Calculated properties

formula	space group	case	theory	remark	result
SnZrI$_6$	R$\bar{3}$	-	hybrid DFT (HSE06)	-	computed min. direct gap 1.970 eV
Ti$_2$Mg	I4/mmm	-	SCAN	-	ΔH$_f$ 0.02 eV per atom
ScZrRuPt	F$\bar{4}$3m	-1% equibiaxial strain in (001)	DFT (r2SCAN)	-	softest optical mode frequency at q = 0 (negative if unstable) 106.3 cm^-1
Cd<sub>4</sub>Mg<sub>2</sub>SSe<sub>4</sub>Te	No. 12	-0.75% isotropic strain within the (001) plane	N12	-	E$_{strain}$ 1.062 meV per atom; mean in-plane stress σ$_∥$ (positive = tensile) -0.827 GPa
LiSbSe$_2$	R$\bar{3}$m	-	PET-OMat-S+D3(BJ) (machine-learned potential)	-	polycrystalline shear modulus in the Voigt-Reuss-Hill approximation 26.30 GPa; VRH Young's modulus 66.24 GPa; C$_{11}$ 86.33 GPa; C$_{12}$ 29.25 GPa; C$_{13}$ 29.31 GPa; C$_{33}$ 66.89 GPa
Zr$_4$Ge$_2$CN	P$\bar{3}$m1	-	PET-OMat-S (machine-learned potential)	without LO-TO splitting	highest optical phonon frequency at Γ 559 cm^-1
YScInAl	P4mm	-	r2SCAN+D3(BJ)-ATM	-	electronic density of states near the Fermi level (within about 0.2 eV) 0.453 states/eV per atom; average electron speed at the Fermi level 3.759 10⁵ m/s
Sr$_2$MgGa$_7$	C222	-	optB86b-vdW	doubtful: it includes the strain energy of another functional's geometry	ΔE$_{mix}$ vs. I4/mmm SrGa$_4$ and I4/mmm SrMg$_4$ -43.22 meV per atom